Calculated properties

N on O's site with added H near the interface of amorphous Al2O3 on amorphous InGaZn4O7, 6.4 Å into the amorphous InGaZn4O7 from interface 1 | HSE06 hybrid DFT (remark: one site in one model; includes a wider rearrangement of the stack; its depth differs with its charge; not checked against measurements) | binding energy of H relative to interstitial H at 6.9 Å into the amorphous InGaZn$_4$O$_7$, positive for bound, E$_F$ at the a-InGaZn$_4$O$_7$ midgap -0.21 eV